First-principles data

r2SCAN+rVV10 gives SbO5As (space group P2_12_12_1) a calculated VBM–CBM gap of 2.91 eV.
DFT-HSE06 predicts that KGeH3 (space group R3m) has a calculated VBM–CBM gap of 3.68 eV.
DFT-r2SCAN predicts that CaNCl (space group C2/m) has a calculated VBM–CBM gap of 0.00 eV.
DFT-HSE06 predicts that LiNa3K2Sb2 (space group R3m) has a calculated VBM–CBM gap of 1.59 eV.
DFT-r2SCAN gives Be2Mo2C3 (space group P6_3/mmc) a calculated VBM–CBM gap of 0.00 eV.
Measurements on CdSnAs2 (I-42d) find a band gap of 0.26 eV (chalcopyrite, 298 K). DFT-r2SCAN gives chalcopyrite CdSnAs2 (space group I-42d) a calculated VBM–CBM gap of 0.00 eV.
DFT-r2SCAN predicts that Ac4Ir3 (space group I-43d) has a calculated VBM–CBM gap of 0.00 eV.
DFT-HSE06 gives AlCsSe2 (space group C2/c) a calculated VBM–CBM gap of 3.89 eV.
DFT-PBEsol gives PdRhSrH3 (space group I4mm) a calculated VBM–CBM gap of 0.00 eV.
HSE06+D3 predicts that LuCl3 (space group P63/mmc) has a calculated VBM–CBM gap of 4.71 eV.
DFT-HSE06 predicts that AuLi3S2 (space group Ibam) has a calculated VBM–CBM gap of 2.74 eV.
DFT-r2SCAN predicts that PtV3O (space group Pm-3m) has a calculated VBM–CBM gap of 0.00 eV.
DFT-r2SCAN gives LaNaS2 (space group P6_3/mmc) a calculated VBM–CBM gap of 2.70 eV.
DFT-r2SCAN predicts that trirutile WNbLiO6 has a calculated VBM–CBM gap of 2.87 eV.
Experimentally, AuSe (C2/m) has a band gap of 0.7 eV (β, bulk). DFT-HSE06 predicts that beta-AuSe has a calculated VBM–CBM gap of 0.14 eV.
DFT-HSE06 gives Zr3Y2O9 (space group P1) a calculated VBM–CBM gap of 5.69 eV.